Within DFT (r2SCAN), an O atom (bonded to 2 In and 1 Ga; 3.71 Å from the defect) at an O vacancy holding two H (charge +2; as one H on metal and a hydroxyl; the missing O was bonded to 2 In, 1 Ga and 1 Zn; nearest metals In at 2.0 Å, Zn at 2.1 Å, Ga at 2.3 Å, In at 2.8 Å and Zn at 3.2 Å) in am-InGaZnO4 (remark: not checked against measurements; a learned potential made the glass; without the cell's charged background, about 0.2 eV higher per unit of positive charge; with the core hole its sign may differ) is found to have an initial-state O 1s binding-energy shift (relative to its element's mean in the defect-free film) of 0.15 eV and an initial-state O 1s binding-energy shift (relative to the same atom without the defect) of 0.04 eV. An O atom (bonded to 2 In and 1 Ga; 2.80 Å from the defect) at an O vacancy (charge +2; the missing O was bonded to 4 In; nearest metals In at 2.3 Å, In at 2.3 Å, In at 2.5 Å, In at 2.6 Å and Ga at 3.7 Å) in non-crystalline In–Ga–Zn oxide with [In]:[Ga]:[Zn] = 4:1:1 was studied in DFT (r2SCAN) (remark: not checked against measurements; a learned potential made the glass; without the cell's charged background, about 0.2 eV higher per unit of positive charge; with the core hole its sign may differ), where its initial-state O 1s binding-energy shift (relative to its element's mean in the defect-free film) equals 0.34 eV and its initial-state O 1s binding-energy shift (relative to the same atom without the defect) equals 0.53 eV.